HgGa4As4Se (#160)
functional: DFT-PBEsol
remark: doubtful
mean lattice thermal conductivity at 300 K: 3.910 W/(m K)
lattice thermal conductivity along the c axis at 300 K: 1.150 W/(m K)
mean lattice thermal conductivity at 300 K with a single isotope of each element: 3.961 W/(m K)

Ga3AlAsP3 (#6)
functional: DFT-HSE06
calculated band gap: 2.02 eV

Zr3S5Te (#156)
functional: r²SCAN+D3(BJ)
remark: without LO-TO splitting
top optical phonon: 342 cm⁻¹

ZnAlCl4 (P-1)
functional: HSE06+D3(BJ)
bulk modulus: 10 GPa

In2BP3 (I-4m2)
functional: DFT-PBEsol
energy of formation: 0.05 eV per atom

Ba3As2 (P-3m1)
functional: DFT-HSE06
calculated band gap: 0.88 eV

Rb2LiIrI6 (#164), at 2 GPa
functional: PET-OMAD-S (machine-learned potential)
volume: 32.5 Å³ per atom

Sr2AuAl7 (#115)
functional: MACE-MPA-0 (machine-learned potential)
volume: 21.8 Å³ per atom

SbNTe (#14), +2% biaxial strain in the (001) plane
functional: DD-RSH-CAM+SOC
calculated band gap: 1.19 eV

Ta2GeSi3 (#8), on the lattice of W2GeSi3
functional: DFT-r2SCAN
calculated band gap: 0.00 eV
experiment: unstrained TaGe0.5Si1.5 (alloy): band gap 0 eV (metallic, no gap)

Ba2CoPdN (#123)
functional: SevenNet-0 (machine-learned potential)
volume: 23.8 Å³ per atom

Ni2AuSn2 (#156)
functional: MACE-MPA-0 (machine-learned potential)
shear modulus (Hill average): 42.87 GPa
Young's modulus (Hill average): 114.6 GPa
elastic constant C11: 174.1 GPa
elastic constant C12: 101.4 GPa
elastic constant C13: 70.66 GPa
elastic constant C33: 215.0 GPa

CuInSn (#216)
functional: DFT-HSE06
density of states within about 0.2 eV of the Fermi level: 0.315 states/eV per atom
mean Fermi velocity: 13.12 10⁵ m/s

KZn2BO3Cl2 (#155), +1.5% biaxial strain in the (0001) plane
functional: DFT-r2SCAN
volume: 20.9 Å³ per atom

BaSr3O4 (#221), +2% biaxial strain in the (001) plane, other dimensions held
functional: DFT-HSE06
mean distance to the nearest neighbour: 2.632 Å
shortest distance from Sr to its first shell of neighbours: 2.632 Å
longest distance from Sr to its first shell of neighbours: 2.684 Å

TaNb2P3 (#109)
functional: revTPSS
remark: doubtful: it includes the strain energy of another functional's geometry
energy of formation: -1.02 eV per atom